Computed values

* Pt2NiCuAl6(010) (space group #8), 8.3 Å film: GAM work function 4.53 eV
* HgZn3S3Te (space group R3m), neutral S vacancy (site 1 of 3), 32-atom cell, from the pure elements: r²SCAN (remark: doubtful) defect formation energy 2.10 eV
* Mg4ScZn5 (space group P4/mmm): r²SCAN lattice constant a 3.264 Å, lattice constant c 16.44 Å, density 4.448 g/cm³, mean distance to the nearest neighbour 2.826 Å, shortest distance between two atoms 2.814 Å
* TaP (space group #109), As atom occupying a P lattice site, 1 in 18: GGA-PBEsol substitution energy 0.93 eV
* BaSrMgZnN (space group #47): BEEF-vdW density of states within about 0.4 eV of the Fermi level 0.682 states/eV per atom
* CdInSbS(11-20) (space group #160), 6.6 Å film: r²SCAN+SOC ionization potential 5.29 eV
* YNi2Al3 (space group #191), Si atom occupying an Al lattice site (site 1 of 2), 1 in 18: HSE (remark: doubtful: it includes the strain energy of another functional's geometry) substitution energy 0.01 eV
* CuBC4N4 (space group #215): r²SCAN-L calculated widest gap near the Fermi level 3.260 eV, calculated gap between filled and empty levels 3.260 eV
* Al4NPAs2 (space group #25), S atom occupying a N lattice site, 1 in 4: GGA-PBEsol substitution energy -0.50 eV
* AgCu15Al4 (space group P4/mmm), Ge substituting for Al (site 2 of 2), 25% Ge: AM05 density of states within about 0.4 eV of the Fermi level 0.294 states/eV per atom
* Sc4O (space group C2/c), V substituting for Sc (14-fold site), 1 in 24: r²SCAN density of states within about 0.4 eV of the Fermi level 0.815 states/eV per atom, spin polarisation near the Fermi level -4.08 %, net spin moment of the cell 0.115 μB, largest spin moment on one atom 1.930 μB
* CmPt2 (space group #227): v2-sregTM density of states within about 0.4 eV of the Fermi level 0.527 states/eV per atom, spin polarisation near the Fermi level 2.12 %, largest spin moment on one atom 6.669 μB
* Hf2S3, (010) slab, about 11 Å thick: vdW-DF3-opt2 density of states within about 0.2 eV of the Fermi level 0.422 states/eV per atom
* Sc4AsS4 (space group #87), Ga atom occupying an As lattice site, 1 in 4: r²SCAN density of states within about 0.4 eV of the Fermi level 0.328 states/eV per atom
* HfW2TiO8 (space group #71): GGA-PBEsol volume 11.2 Å³ per atom
* Tl3ClBr2 (space group #12), I atom occupying a Cl lattice site, 1 in 5: PET-OMAD-S (machine-learned potential) substitution energy 0.52 eV
* AgBSe2 (space group #122): MACE-MPA-0 (machine-learned potential) (remark: doubtful: the cell is unstable against strain in DFT) bulk modulus 72 GPa
* La3Ir2PtSn3 (space group #157), Ga atom occupying a Sn lattice site, 1 in 9: GGA-PBEsol density of states within about 0.4 eV of the Fermi level 0.515 states/eV per atom
* Sn3Si3N8 (space group C2), Ga substituting for Si (site 2 of 2), 1 in 6: BEEF-vdW net spin moment of the cell 0.999 μB, largest spin moment on one atom 0.120 μB
* WSe6ICl6 (space group #2), P atom occupying a Se lattice site (site 3 of 3), 1 in 12: r²SCAN+D3(BJ)-ATM+SOC (remark: doubtful: it includes the strain energy of another functional's geometry) substitution energy 0.47 eV
* ZrIrPt2 (space group #123), Nb atom occupying a Zr lattice site, 1 in 8: r²SCAN lattice constant a 3.961 Å, lattice constant c 4.047 Å, mean distance from the doped site to its 12 nearest neighbours 2.788 Å, change in volume per atom -0.446 %
* KAgCl3 (space group C2/c): SevenNet-l3i5 (machine-learned potential) (remark: doubtful: it relaxed to a cell whose proportions differ from the given one's by over 8%) bulk modulus 9 GPa
* PtTeSe4 (space group #12), 2D slab, 1 layer: r²SCAN+D3(BJ) ionization potential 5.21 eV
* FeNi2(10-10) (space group #189), 17.6 Å film: GGA-PBEsol mean distance to the nearest neighbour 2.367 Å, distance between the film's outermost nuclei 15.73 Å, shortest distance between two atoms 2.335 Å